## O12 Ti5 Zr1 (Cm, #8)
DFT (r2SCAN) results
formation energy per atom: -3.37 eV/atom

## Ge1 Nd1 Ru1 (P4/nmm, #129)
DFT (r2SCAN) results
mass density: 8.30 g/cm³
E_compound − E_competing phases: -32 meV atom⁻¹
density of states at the Fermi level: 0.79 per eV per atom

## O32 Sr23 Zn1 Zr4 (Cm, #8)
DFT (r2SCAN) results
magnetization M: 0.00 μB per atom

## VMo3O8 (P1), (01-1) surface
DFT (r2SCAN) results
E_ad (intact H2, r2SCAN): -0.43 eV

## Na4AlSe3 (C2/m)
r2SCAN+rVV10 results
V/N: 24.6 A^3/atom

## Be3 Mg1 Te4 (I-42m, #121)
hybrid DFT (HSE06) results
calculated minimum direct band gap: 2.74 eV

## Al4 F24 In1 K2 Na3 Rb6 (R3m, #160)
DFT (r2SCAN) results
formation energy per atom: -3.38 eV/atom

## Fe12 H26 O27 Si1 (Cm, #8)
r2SCAN+U+rVV10 results
magnetization M: 0.48 μB per atom

## Fe6O7 (C2)
r2SCAN+U+rVV10 results
magnetization M: 0.00 μB per atom

## As1 Ir1 Li1 P1 (P63mc, #186)
DFT (r2SCAN) results
mass density: 8.46 g/cm³
E_compound − E_competing phases: 227 meV atom⁻¹
atomization energy per atom: 4.27 eV/atom
density of states at the Fermi level: 0.03 per eV per atom

## Hg1 In1 S2 (R-3m, #166)
DFT (r2SCAN) results
mass density: 7.29 g/cm³
E_compound − E_competing phases: 136 meV atom⁻¹
atomization energy per atom: 2.62 eV/atom
density of states at the Fermi level: 0.24 per eV per atom

## ordered Ge0.5Si0.5 (R-3m, #166)
DD-RSH-CAM with spin-orbit coupling results
calculated DD-RSH-CAM minimum direct gap minus fundamental gap: 0.46 eV

## Cu1 O5 Zr2 (P21/c, #14)
r2SCAN+U+rVV10 results
maximum magnetic moment on an individual atom: 0.62 μ_B
ferromagnetic stabilization energy relative to the lowest competing magnetic order: -90 meV per magnetic atom

## Al1 I1 Te1 (Pnma, #62)
DFT (r2SCAN) results
elastic shear modulus: 9 GPa
Young's modulus (Y): 21 GPa

## Ca2 Ge1 O6 Ti1 (P21/c, #14)
hybrid DFT (HSE06) results
calculated minimum direct band gap: 4.87 eV
calculated E_g (with SOC): 4.83 eV

## Mg5 Pb1 Pd5 Rh1 (P4/nmm, #129)
DFT (r2SCAN) results
magnetization M: 0.00 μB per atom

## Bi1 O1 Sr3 (Pm-3m, #221)
r2SCAN+rVV10 results
mass density: 6.00 g/cm³
E_compound − E_competing phases: 132 meV atom⁻¹
atomization energy per atom: 3.94 eV/atom
density of states at the Fermi level: 0.51 per eV per atom

## Fe1 Ge2 Th1 (11-2) (P21/m, #11)
DFT (r2SCAN) results
surface energy: 1.05 J/m^2

## CuScNb7TcO21 (P1)
DFT (r2SCAN) results
formation energy per atom: -2.67 eV/atom

## Ba5 Ge2 N6 (11-2) (C2/c, #15)
r2SCAN+rVV10 results
surface energy: 0.75 J/m^2

## ordered K1.5Na0.5SnO3 (C2/m, #12)
the study of doping limits (r2SCAN, against HSE06's band edges) results
E_F − E_V at the p-type doping limit: 1.18 eV
upper limit of the Fermi level under n-type doping, measured down from the CBM: 0.37 eV

## Pd22 Se3 (C222, #21)
r2SCAN, with faces that a learned potential relaxed and DFT didn't results
E_f (5 nm NP, from slabs relaxed by MLIP, not DFT): 0.078 eV/atom

## Cd1 F3 H2 N1 Zn1 (Pmn21, #31)
DFT (r2SCAN) results
self-trapping energy E_ST of a hole: 1.22 eV
single-particle level of the hole polaron measured from the VBM: 2.68 eV

## Ru3 Si3 Y2 (Pmmn, #59)
DFT (r2SCAN) results
mass density: 6.61 g/cm³
E_compound − E_competing phases: 152 meV atom⁻¹
atomization energy per atom: 5.93 eV/atom
density of states at the Fermi level: 0.55 per eV per atom

## Ir2 Ru3 V1 (Cmcm, #63)
DFT (r2SCAN) results
elastic shear modulus: 195 GPa
Young's modulus (Y): 489 GPa

## B2 O7 Si2 (P321, #150), F_i defect
the study of a defect (r2SCAN, against HSE06's band edges, with one trapped carrier's self-interaction removed) results
formation energy of the defect with the Fermi level at mid-gap, under growth conditions that favour it: 0.67 eV
F_i formation energy (E_F at midgap, elemental F reference): -1.88 eV

## Mg2V4O9 (C2/c)
DFT (r2SCAN) results
B_0: 200 GPa

## Au7 Cu1 O24 Se8 (P-1, #2)
HSE06 with spin-orbit coupling results
Rashba contribution to the spin texture at the conduction band edge (HSE06): 0.00 %
valence-band-edge valley splitting calculated with HSE06: 0.000 meV
E_g^dir − E_g (HSE06+SOC): 0.02 eV

## MnSc3AlHf2Nb5O24 (P-1)
DFT (r2SCAN) results
remark: the magnetic order is undecided
magnetization M: 0.11 μB per atom

## tin(IV) iodate (P-1, #2)
r2SCAN+rVV10 results
elastic shear modulus: 20 GPa
Young's modulus (Y): 52 GPa

## Li1 Mg1 Sb1 (P63mc, #186)
r2SCAN+rVV10 results
B_0: 35 GPa

## Br1 C2 Sc3 (P-3m1, #164)
DFT (r2SCAN) results
formation energy per atom: -1.06 eV/atom